Simulation summary

Within r²SCAN with HSE06 band edges + a polaron self-interaction correction, a substitutional Al impurity at the Si site in α-quartz SiO2 (P3221) (remark: such peaks were too low in GaN; this method missed its lab check on levels) is found to have a PL peak position for radiative electron capture by the 0 charge state of 3.84 eV.
A W substitutional in fcc Al was studied in PBEsol (remark: this method missed its lab check), where its change in defect formation energy at -1.5% volumetric strain under hydrostatic deformation equals -38 meV, its change in defect formation energy at +1.5% volumetric strain under hydrostatic deformation equals 41 meV, its formation energy relative to the unstrained crystal at -2% biaxial strain in the (111) plane equals -62 meV, its formation energy relative to the unstrained crystal at +2% biaxial strain in the (111) plane equals 68 meV, its ΔE^f (σ ∥ [100], ε = -1%) equals -7 meV and its ΔE^f (σ ∥ [100], ε = +1%) equals 10 meV.
Within RPBE//rev-vdW-DF2, the migration of one CH3CH(CH2)CH3 group from surface-bound Al(CH3CH(CH2)CH3)3Cl to surface-bound Ti(CH3)Cl2 to produce Al(CH3CH(CH2)CH3)2Cl* and Ti(CH3CH(CH2)CH3)(CH3)Cl2* on the Al-terminated Al3Ti(110) slab (remark: this method puts whole depositions too far uphill) is found to have an energy of reaction with all species adsorbed separately of -0.12 eV.
Ir(EtCp)(chd) adsorbed on Ir(211) (chd: 1,3-cyclohexadiene) was studied in r²SCAN+rVV10//rev-vdW-DF2 (remark: the same calculation in rev-vdW-DF2 missed its lab check), where its surface binding energy of the adsorbate, E_b (negative if bound) equals -5.69 eV and its E_form (ref. Ir(s), CH4(g), H2(g)) equals 10.21 eV.
A substitutional P impurity at the B site in cubic BAs (charge state +1, 1 unpaired electron, free-carrier scattering neglected, defect concentration 1 × 10²⁰ cm⁻³) was studied in r²SCAN + T-matrix and Boltzmann transport (remark: this method missed its lab check on dopants that give free carriers; leaves out scattering by the defect's spin or reorientation; rough, as its electronic state depends on the k-points), where its average phonon-defect scattering rate at 1.5 THz equals 4.4 ns⁻¹, its average phonon-defect scattering rate at 2 THz equals 33 ns⁻¹, its average phonon-defect scattering rate at 3 THz equals 220 ns⁻¹, its average phonon-defect scattering rate at 4 THz equals 73 ns⁻¹, its average phonon-defect scattering rate at 6 THz equals 56 ns⁻¹ and its average phonon-defect scattering rate at 8 THz equals 55 ns⁻¹.
the gas-phase conversion of SiH(CH3)3 to CH3Si(CH3)2SiH3 via silylation by Si2H6 with release of SiH4 was studied in ωB97M-V//ωB97X-D3(BJ) (remark: not checked against measurements), where its enthalpy of the singlet transition state relative to the separated reactants at 298 K equals 264.5 kJ/mol.
An O atom (bonded to 3 In; 2.86 Å from the defect) at interstitial H (charge +1; as a hydroxyl; nearest metals Zn at 2.4 Å, Zn at 2.5 Å, In at 2.7 Å, Ga at 3.5 Å and In at 3.6 Å) in amorphous InGaZnO4 with a low mass density of 5.24 g cm⁻³ was studied in HSE06 on r²SCAN geometries (remark: such values missed their lab check; a learned potential made the glass), where its NQCC C_Q for ¹⁷O equals 5.90 MHz.
Within BEEF-vdW on rev-vdW-DF2 geometries, an ordered monolayer of the carboxylic acid C13H26O2 (R-COOH → RCOO* + ½ H2, R = dodecyl) on bare Ru(0001) (remark: not checked against measurements; a small difference, which magnifies errors) is found to have a reaction energy ΔE_r per molecule inserted into the monolayer (from 3.97 to 4.54 molecules/nm², negative if downhill) of -1.6 eV and a reaction energy ΔE_r per molecule inserted into the monolayer (from 4.54 to 5.29 molecules/nm², negative if downhill) of -2.3 eV.
Within binary-encounter-Bethe (BEB) theory on Hartree-Fock orbitals with an ωB97M-V threshold, gaseous Zn(OMe)2 (name: dimethoxozinc) (remark: not checked against measurements) is found to have a total electron ionization (EI) cross-section maximum of 11.5 Å² and an electron energy at the ionization cross section maximum of 89 eV.
One H2O molecule in organosilicate glass (SiCOH) with 25% of the bridging O atoms replaced by CH2 (Si32C16O48H32 supercell) (lowest-energy solute site in one amorphous cell, centred 2.22 Å from the nearest atom of the solute-free host, minimum solute–host separation r(H–O) = 1.92 Å) was studied in rev-vdW-DF2 on r²SCAN+rVV10 geometries (remark: not checked against measurements; the glass is a bond-switching model), where its incorporation energy relative to the isolated gas species (negative if bound) equals -0.51 eV.
an isolated system of two neutral manganese atoms (lowest state found, E_int/V_nn, with V_nn the nuclear repulsion energy) was studied in scalar-relativistic r²SCAN (remark: not checked against measurements), where its ratio of the interatomic potential to the unscreened nuclear Coulomb repulsion at 0.5 Å equals 0.0597, its ratio of the interatomic potential to the unscreened nuclear Coulomb repulsion at 0.6 Å equals 0.0358, its ratio of the interatomic potential to the unscreened nuclear Coulomb repulsion at 0.7 Å equals 0.0221, its ratio of the interatomic potential to the unscreened nuclear Coulomb repulsion at 0.8 Å equals 0.0142, its ratio of the interatomic potential to the unscreened nuclear Coulomb repulsion at 0.9 Å equals 0.00920 and its ratio of the interatomic potential to the unscreened nuclear Coulomb repulsion at 1 Å equals 0.00584.
Within RPBE//r²SCAN+rVV10, the ligand transfer Cl* + HCOOH → HCOO* + HCl, which hands HCOO to a top Cu atom (originally bonded to 4 Cl) on CuCl2(001) slab (surface unit cell of 1.67 nm²) (remark: r2SCAN+rVV10 missed its lab check on barriers; a lower magnetic state may exist; its electronic state is in doubt; the saddle may be that of another motion) is found to have an E_a from the adsorbed state of 1.65 eV, a ΔE_TS (relative to the separated reactants) of 1.74 eV, an E_a,rev (from the adsorbed products) of 0.64 eV and a largest cumulative energy rise from any state to a later one on the reaction and desorption pathway of 1.74 eV.
pseudomorphic cobalt on vanadium (110) (3 monolayers) was studied in r²SCAN+rVV10 (remark: the slab's magnetism may be an artefact), where its work function Φ equals 4.57 eV, its nearest-neighbor distance from the first layer to substrate V equals 2.49 Å, its Bader partial charge per atom in the first layer equals -0.32 e, its magnitude of the Hirshfeld spin moment per top-layer atom equals 1.99 Bohr magnetons and its d-band center of the top layer relative to the Fermi level equals -1.76 eV.
Within rev-vdW-DF2, nitrogen atom replacing selenium in a free-standing 2H-WSe2 monolayer is found to have a stable charge state at midgap Fermi level of -1 e.
Within r²SCAN ΔSCF on r²SCAN+rVV10 geometries, a C atom (bonded to 3 H and C) of intact adsorbed BuSH on hydroxylated m-HfO2(-111) slab with 2.3 singly coordinated and 2.3 bridge-bonded OH groups per nm² of surface (at a coverage of 0.76/nm²) (remark: not checked against measurements) is found to have a core-level C 1s binding-energy shift (relative to C bonded to 3 H and C in gaseous BuSH) of -1.03 eV, an initial-state part of the C 1s shift (relative to C bonded to 3 H and C in gaseous BuSH) of -0.02 eV and a final-state (screening) part of the C 1s shift (relative to C bonded to 3 H and C in gaseous BuSH) of -1.01 eV.
An O atom (neighbours Zn at 1.91 Å (which has 4 O), In at 2.11 Å (5 O), In at 2.14 Å (6 O), Zn at 2.26 Å (5 O)) in amorphous In-Ga-Zn oxide (In:Ga:Zn = 4:2:3) (defect-free, quenched sample 5) was studied in HSE06 ΔSCF on r²SCAN geometries (remark: not checked against measurements; a learned potential made the glass), where its O 1s XPS binding energy shift vs. the mean over O atoms in the defect-free film equals -0.26 eV.
An O atom (of a hydroxyl; neighbours Zn at 2.03 Å (which has 5 O), In at 2.11 Å (6 O), Zn at 2.23 Å (6 O); H at 0.967 Å; 0.97 Å from the defect) at interstitial H (charge +1; as a hydroxyl; nearest metals Zn at 2.4 Å, In at 2.4 Å, Zn at 2.5 Å, Zn at 2.7 Å and Zn at 2.7 Å) in amorphous mixed oxide of indium, gallium and zinc in the atomic proportions 1:3:2 was studied in HSE06 ΔSCF on r²SCAN geometries (remark: a learned potential made the glass; without the cell's charged background, about 0.2 eV higher per unit of positive charge), where its O 1s XPS binding energy shift vs. the mean over O atoms in the defect-free film equals 1.42 eV.
Within HSE06-D3(BJ)//r²SCAN+rVV10, the reaction Ga(CH3)2* + F* + Al(CH3)3(g) → Ga(CH3)3* + AlF(CH3)2(g) at a top Ga atom (originally bonded to 5 F) on amorphous form of GaF3 (surface unit cell of 1.39 nm²) (remark: not checked against measurements; a state may be metastable; one site of one small amorphous model) is found to have a reaction energy for uptake of the ligand of -0.59 eV.
Within DD-PBE0 + transition-state theory with r²SCAN prefactors, hydrogen interstitial (H_i) in a-In-Ga-Zn-O with In:Ga:Zn = 3:2:1 (174-atom supercell, sample 3) (remark: a learned potential made the glass; the activation energy is too high, to judge by measurements) is found to have an activation energy of diffusion for the defect in the +1 charge state, 100–400 °C of 1.50 eV and a log D_0 (base 10, D_0 in cm²/s) from the Arrhenius relation D = D_0 exp(-E_a/kT), q = +1, 100 to 400 °C of 0.1.
An Al interstitial in Al1 Pt1 (P213) was studied in RPBE + transition-state theory with r²SCAN vibrations (remark: the same calculation in r2SCAN missed its lab check on diffusion in compounds; its lowest form is Al on Pt's site plus Pt interstitial), where its lg D of the migrating defect, D in cm² s⁻¹, 300 °C equals -6.9.
A defect pair of an O-site vacancy and a substitutional C impurity at the N site in sinoite (Si2N2O) (charge +1, atom: Si with 1 C at 1.67 Å and 2 N at 1.68 Å, 1.7 Å from the defect) was studied in r2SCAN, where its ground-state Bader charge of Si equals 2.79 e and its change in Si Bader charge relative to the perfect crystal equals -0.34 e.
a V_O–2F complex near the a-SiO2/a-InGaZnO4 interface in model 2 (0.4 Å into the a-SiO2 from interface 1) was studied in HISS (remark: one site in one model; includes a wider rearrangement of the stack; not checked against measurements), where its reaction energy of passivation with F2 as the atomic reservoir, E_F at midgap of amorphous InGaZnO4 (negative if exothermic) equals -7.81 eV and its passivation energy by reaction with 2 HF molecules and release of H2, negative if exothermic, Fermi level at midgap of amorphous InGaZnO4 equals -1.72 eV.
Within LDA, polar orthorhombic (Pca21) ZrO2 with Ge on 6.25% of the cation sites ((001) film at -3% biaxial strain, one quasi-random Zr30Ge2O64 cell, single domain, axis 1 the long one and 3 along the polarization as counted from fluorite) (remark: not checked against measurements) is found to have a C11 of 455 GPa, a C22 of 386 GPa, a C33 of 429 GPa, a C23 of 161 GPa, a C13 of 151 GPa and a C12 of 218 GPa.
Within PBEsol, monoclinic (P21/c) Hf0.5Zr0.5O2 with Y on 12.5% of the cation sites, Ge on 6.25% of the cation sites and compensating vacancies on 3.12% of the O sites (stress-free, one quasi-random Hf13Zr13Y4Ge2O62 cell) is found to have a tr(ε^S)/3 (static, relative) of 18.6, a smallest principal component of the clamped static dielectric tensor of 15.9, a middle principal static relative permittivity at fixed strain of 19.3 and an ε_max^S (static, largest principal value) of 20.7.
wurtzite AlN with Y on 16.7% of the cation sites ((0001) film at -2% biaxial strain, one quasi-random Al40Y8N48 cell, lowest unconstrained path found for polarization reversal in 48 formula units) was studied in HSE06 on r²SCAN+rVV10 geometries (remark: not checked against measurements), where its switching barrier E_b equals 60.4 meV per formula unit.
Within one-shot HSE06 on r²SCAN+rVV10 orbitals and geometries, a freestanding (010)-oriented Hf0.5Zr0.5O2 thin film 2 cation layers thick, cut from the ferroelectric orthorhombic Pca2_1 phase (P ∥ c, alternating Hf/Zr planes, unpassivated) (remark: not checked against measurements) is found to have a ΔE_bulk of the parent phase relative to the m-phase (P21/c) of 66.1 meV per cation.
Within r²SCAN+rVV10, one Ru atom on free-standing monolayer 1T-TiS2 with two S vacancies, one in each face and as close as they can be (at the transition state for passing through) is found to have a distance from the sheet's mid-plane of 0.21 Å, a Q_B(Ru) of -0.31 e, a closest Ru–Ti distance of 2.24 Å, a closest Ru–S distance of 2.39 Å and a ΔE_def(sheet) of 0.97 eV.
the second transition state in the aqueous cleavage of the Si-N bond of Si(NH2)3-NHCH3 (a cluster model of SiCN) by acid hydrolysis with H3O⁺ (3 further explicit waters, etchant at 1 mol/L, associative path; at this point: 3 H transfers) was studied in B3LYP-D4/C-PCM, where its Si–N_LG distance (LG: leaving group) equals 2.057 Å and its modulus of the imaginary frequency ω_i equals 290 cm-1.
The reaction Al(CH3)3(g) + H* → Al(CH3)2* + CH4(g) (exchange with a surface group; the two bonds swap partners) at a surface C atom at a step's edge on H-covered 4H-SiC(0001) with bilayer steps (2.62 nm² cell) was studied in r²SCAN+rVV10, where its d(Al–C) at the TS (bond formed) equals 3.31 Å, its d(C–H) at the TS (bond formed) equals 1.28 Å, its d(Al–C) at the TS (bond cleaved) equals 2.16 Å, its d(C–H) at the TS (bond cleaved) equals 1.68 Å and its lower bound on the imaginary vibrational wavenumber of the transition state equals 865 cm-1.
Within ωB97M-V//ωB97X-D3(BJ), gaseous SiCl3(NH2) (name: aminotrichlorosilane) (remark: not checked against measurements) is found to have an IP_vert of 10.72 eV, an adiabatic ionization energy (AIE) of 10.03 eV, an adiabatic electron affinity E_ea of 0.30 eV and a vertical detachment energy (VDE) of the anion of 2.54 eV.
Within PBE0-D3(BJ), the gas-phase reaction GeMe3(nBu) → GeHMe3 + C4H8 (C4H8: 1-butene) (remark: not checked against measurements) is found to have a reaction enthalpy ΔH_r at T = 298 K of 117.3 kJ/mol and an entropy of reaction at 298 K and 1 bar of 161 J/(mol K).
Within r²SCAN + T-matrix, a substitutional Zr impurity at the B site in zincblende BN (charge state +1) (remark: not checked against measurements; the defect's scattering is probably a little low; a weak resonance can come from the cell's size) is found to have a frequency of resonant phonon scattering of 4.6 THz.